Computed values

crystal  space group  system  method  remark  result
trigonal MgZnSSe  #156  +1.5% (0001) biaxial strain  GGA-PBE  -  frequency of the lowest Γ-point optical mode (negative values denote imaginary frequencies) 58.56 cm-1
cubic Au3Cd  #221  at 6 GPa  PET-OMAD-S (machine-learned potential)  -  frequency of the lowest Γ-point optical mode (negative values denote imaginary frequencies) 85.12 cm-1
CaFeH3  Pm-3m  -  GGA-PBE  -  frequency of the lowest Γ-point optical mode (negative values denote imaginary frequencies) 239.1 cm-1
orthorhombic MgZnO2  #31  -  GGA-PBE  -  frequency of the lowest Γ-point optical mode (negative values denote imaginary frequencies) 111.9 cm-1; average high-frequency dielectric constant 3.729
orthorhombic Zr2GeO6  #71  -  rigid-ion Morse (force field)  -  frequency of the lowest Γ-point optical mode (negative values denote imaginary frequencies) -145.6 cm-1
Sn5Ga3  R-3m  -  SevenNet-0 (machine-learned potential)  doubtful: it relaxed to a cell whose proportions differ from the given one's by over 8%  frequency of the lowest Γ-point optical mode (negative values denote imaginary frequencies) -58.63 cm-1
cubic CuRuIrNi  #216  -  PET-OMat-S (machine-learned potential)  -  frequency of the lowest Γ-point optical mode (negative values denote imaginary frequencies) 139.8 cm-1
HfZr2TiO8  C222  +1.5% shear strain between [010] and [100]  GGA-PBEsol  -  frequency of the lowest Γ-point optical mode (negative values denote imaginary frequencies) 91.25 cm-1; average high-frequency dielectric constant 4.873; directionally averaged long-wavelength refractive index 2.208
Sb2Te3  -  ultrathin sheet, in-plane εxx = εyy = -2%  r²SCAN  -  frequency of the lowest Γ-point optical mode (negative values denote imaginary frequencies) 45.79 cm-1
InBN2  P3m1  on the lattice of GaBN2  PET-OMAD-S (machine-learned potential)  -  frequency of the lowest Γ-point optical mode (negative values denote imaginary frequencies) 135.8 cm-1
orthorhombic ZrSiO4  #65  -  r²SCAN  -  frequency of the lowest Γ-point optical mode (negative values denote imaginary frequencies) 143.3 cm-1
MoSTe  -  ultrathin sheet, in-plane εxx = εyy = +3%  Stillinger-Weber (force field)  -  frequency of the lowest Γ-point optical mode (negative values denote imaginary frequencies) 156.9 cm-1